Calculated properties

ScNbO4 [I-4m2] | MACE-MPA-0 (machine-learned potential) | softest optical mode frequency at q = 0 (negative if unstable): -68.89 cm⁻¹
TaInPCl, sheet, +3% biaxial strain in its plane | GGA-PBE (remark: doubtful) | electron work function: 4.2 eV
W2S3Se [P2/m] | PET-OMat-S+D3(BJ) (machine-learned potential) | cell volume per atom: 18 Å^3/atom
tetragonal NaBaZrBiO$_{6}$ [P4/nmm], -1.5% strain applied along the [110] axis | r²SCAN (remark: doubtful) | orientationally averaged effective hole mass (harmonic average): 1.431 mₑ